First-principles data

S in fcc Ir at the Σ = 11 symmetric tilt boundary, GB plane (113), rotation axis [1-10], replacing the most tightly squeezed iridium atom, one solute atom for every 0.86 nm² | r²SCAN (remark: this method missed its lab check) | solute segregation energy, referenced to a substitutional site in bulk Ir (negative values favour segregation): -0.01 eV